non-crystalline Ga-Zn oxide of metal composition Ga:Zn = 5:1, Ga atom (neighbours O at 1.80, 1.83, 1.88 and 1.89 Å; nearest metal Ga at 3.07 Å; 4.41 Å from the defect) at an O vacancy holding one H (charge 0; as H on metal; the missing O was bonded to 3 Ga; nearest metals Ga at 1.6 Å, Ga at 1.7 Å, Ga at 1.9 Å, Zn at 3.2 Å and Ga at 3.3 Å) / HSE06 on r²SCAN geometries (remark: not checked against measurements; a learned potential made the glass; this method's Ga and In couplings were 30 to 70% too small in two measured radicals; the isotropic part lacks core polarization; this form is never the stable one in HSE06) / isotropic average Tr(A)/3 of the ⁶⁹Ga hyperfine tensor: 185 MHz / principal value of A(⁶⁹Ga) with the smallest magnitude: 177 MHz / gallium-69 principal hyperfine parameter A of intermediate magnitude: 177 MHz / principal value of A(⁶⁹Ga) with the largest magnitude: 201 MHz
a-InGaZnO4 obtained at a quenching rate of 270 K ps⁻¹, Ga atom (neighbours O at 1.81, 1.85 and 1.92 Å; nearest metal Ga at 3.10 Å; 1.89 Å from the defect) with the most spin in its sphere at an O vacancy (charge +1; the missing O was bonded to 1 In, 1 Ga and 2 Zn; nearest metals Ga at 1.9 Å, In at 2.2 Å, Zn at 2.4 Å, Zn at 2.6 Å and Ga at 3.4 Å) / DFT (r2SCAN) (remark: not checked against measurements; a learned potential made the glass; this method's Ga and In couplings were 30 to 70% too small in two measured radicals; the isotropic part lacks core polarization; this form is never the stable one in HSE06) / isotropic average Tr(A)/3 of the ⁶⁹Ga hyperfine tensor: 2061 MHz / principal value of A(⁶⁹Ga) with the smallest magnitude: 1994 MHz / gallium-69 principal hyperfine parameter A of intermediate magnitude: 1996 MHz / principal value of A(⁶⁹Ga) with the largest magnitude: 2193 MHz
amorphous Ga2O3, Ga atom (neighbours O at 1.81, 1.87, 1.97 and 2.17 Å; nearest metal Ga at 2.98 Å; 1.86 Å from the defect) at an O vacancy (charge +1; the missing O was bonded to 3 Ga; nearest metals Ga at 1.7 Å, Ga at 1.9 Å, Ga at 2.5 Å, Ga at 3.0 Å and Ga at 3.5 Å) / DFT (r2SCAN) (remark: not checked against measurements; a learned potential made the glass; this method's Ga and In couplings were 30 to 70% too small in two measured radicals; the isotropic part lacks core polarization; this form is never the stable one in HSE06) / isotropic average Tr(A)/3 of the ⁶⁹Ga hyperfine tensor: 635 MHz / principal value of A(⁶⁹Ga) with the smallest magnitude: 591 MHz / gallium-69 principal hyperfine parameter A of intermediate magnitude: 595 MHz / principal value of A(⁶⁹Ga) with the largest magnitude: 721 MHz
non-crystalline In-Ga oxide of metal composition In:Ga = 1:5, Ga atom (neighbours O at 1.88, 1.90 and 1.92 Å; nearest metal Ga at 3.08 Å; 1.9 Å from the defect) with the most spin in its sphere at an O vacancy holding one H (charge 0; as H on metal; the missing O was bonded to 1 In and 3 Ga; nearest metals Ga at 1.9 Å, Ga at 2.1 Å, In at 2.3 Å, Ga at 2.3 Å and In at 3.5 Å) / HSE06 on r²SCAN geometries (remark: not checked against measurements; a learned potential made the glass; it may ionize in a larger cell; this method's Ga and In couplings were 30 to 70% too small in two measured radicals; the isotropic part lacks core polarization; this form is never the stable one in HSE06) / isotropic average Tr(A)/3 of the ⁶⁹Ga hyperfine tensor: 3326 MHz / principal value of A(⁶⁹Ga) with the smallest magnitude: 3261 MHz / gallium-69 principal hyperfine parameter A of intermediate magnitude: 3263 MHz / principal value of A(⁶⁹Ga) with the largest magnitude: 3453 MHz
amorphous Ga-Zn oxide (Ga:Zn = 2:1), Ga atom (neighbours O at 1.84, 1.88, 1.90 and 1.92 Å; nearest metal Ga at 3.02 Å; 6.54 Å from the defect) at an O vacancy (charge +1; the missing O was bonded to 3 Ga; nearest metals Ga at 1.5 Å, Ga at 2.2 Å, Ga at 2.6 Å, Zn at 3.3 Å and Ga at 3.3 Å) / HSE06 on r²SCAN geometries (remark: not checked against measurements; a learned potential made the glass; this method's Ga and In couplings were 30 to 70% too small in two measured radicals; the isotropic part lacks core polarization; this form is never the stable one in HSE06) / isotropic average Tr(A)/3 of the ⁶⁹Ga hyperfine tensor: 147 MHz / principal value of A(⁶⁹Ga) with the smallest magnitude: 142 MHz / gallium-69 principal hyperfine parameter A of intermediate magnitude: 142 MHz / principal value of A(⁶⁹Ga) with the largest magnitude: 157 MHz
amorphous In-Ga oxide (In:Ga = 3:1), Ga atom (neighbours O at 1.81, 1.83 and 1.89 Å; nearest metal In at 2.97 Å; 1.86 Å from the defect) with the most spin in its sphere at an O vacancy (charge +1; the missing O was bonded to 3 In and 1 Ga; nearest metals Ga at 1.9 Å, In at 2.1 Å, In at 2.4 Å, In at 2.5 Å and In at 3.7 Å) / DFT (r2SCAN) (remark: not checked against measurements; a learned potential made the glass; this method's Ga and In couplings were 30 to 70% too small in two measured radicals; the isotropic part lacks core polarization; this form is never the stable one in HSE06) / isotropic average Tr(A)/3 of the ⁶⁹Ga hyperfine tensor: 991 MHz / principal value of A(⁶⁹Ga) with the smallest magnitude: 938 MHz / gallium-69 principal hyperfine parameter A of intermediate magnitude: 942 MHz / principal value of A(⁶⁹Ga) with the largest magnitude: 1094 MHz
a-InGaZnO (In:Ga:Zn = 1:3:6), Ga atom (neighbours O at 1.83, 1.84 and 1.88 Å; nearest metal Zn at 2.92 Å; 1.84 Å from the defect) with the most spin in its sphere at an O vacancy (charge +1; the missing O was bonded to 1 In, 1 Ga and 2 Zn; nearest metals Ga at 1.8 Å, In at 2.0 Å, Zn at 2.1 Å, Zn at 2.1 Å and Zn at 3.5 Å) / LAK on r²SCAN geometries (remark: not checked against measurements; a learned potential made the glass; the isotropic part lacks core polarization; this form is never the stable one in HSE06) / isotropic average Tr(A)/3 of the ⁶⁹Ga hyperfine tensor: 1892 MHz / principal value of A(⁶⁹Ga) with the smallest magnitude: 1822 MHz / gallium-69 principal hyperfine parameter A of intermediate magnitude: 1824 MHz / principal value of A(⁶⁹Ga) with the largest magnitude: 2029 MHz
a-InGaZnO (In:Ga:Zn = 2:1:2), Ga atom (neighbours O at 1.83, 1.84 and 1.86 Å; nearest metal In at 3.04 Å; 1.63 Å from the defect) with the most spin in its sphere at an O vacancy (charge +1; the missing O was bonded to 2 Ga and 1 Zn; nearest metals Ga at 1.6 Å, Ga at 1.9 Å, Zn at 2.1 Å, Zn at 3.0 Å and In at 3.2 Å) / LAK on r²SCAN geometries (remark: not checked against measurements; a learned potential made the glass; the isotropic part lacks core polarization; this form is never the stable one in HSE06) / isotropic average Tr(A)/3 of the ⁶⁹Ga hyperfine tensor: 970 MHz / principal value of A(⁶⁹Ga) with the smallest magnitude: 911 MHz / gallium-69 principal hyperfine parameter A of intermediate magnitude: 915 MHz / principal value of A(⁶⁹Ga) with the largest magnitude: 1084 MHz
non-crystalline Ga-Zn oxide of metal composition Ga:Zn = 1:1, Ga atom (neighbours O at 1.82, 1.83, 1.88 and 1.91 Å; nearest metal Zn at 3.03 Å; 4.11 Å from the defect) at an O vacancy holding one H (charge 0; as H on metal; the missing O was bonded to 1 Ga and 3 Zn; nearest metals Zn at 2.0 Å, Zn at 2.0 Å, Ga at 2.0 Å, Zn at 2.1 Å and Zn at 3.6 Å) / LAK on r²SCAN geometries (remark: not checked against measurements; a learned potential made the glass; the isotropic part lacks core polarization; this form is never the stable one in HSE06) / isotropic average Tr(A)/3 of the ⁶⁹Ga hyperfine tensor: 66.0 MHz / principal value of A(⁶⁹Ga) with the smallest magnitude: 61.2 MHz / gallium-69 principal hyperfine parameter A of intermediate magnitude: 61.8 MHz / principal value of A(⁶⁹Ga) with the largest magnitude: 75.0 MHz
a-InGaZnO (In:Ga:Zn = 1:3:2), Ga atom (neighbours O at 1.78, 1.81 and 1.83 Å; nearest metal In at 2.95 Å; 3.72 Å from the defect) at an O vacancy holding one H (charge 0; as H on metal; the missing O was bonded to 1 In, 1 Ga and 1 Zn; nearest metals Zn at 1.9 Å, In at 2.2 Å, Ga at 2.9 Å, Zn at 3.3 Å and Zn at 3.7 Å) / LAK on r²SCAN geometries (remark: not checked against measurements; a learned potential made the glass; the isotropic part lacks core polarization; this form is never the stable one in HSE06) / isotropic average Tr(A)/3 of the ⁶⁹Ga hyperfine tensor: 527 MHz / principal value of A(⁶⁹Ga) with the smallest magnitude: 473 MHz / gallium-69 principal hyperfine parameter A of intermediate magnitude: 475 MHz / principal value of A(⁶⁹Ga) with the largest magnitude: 632 MHz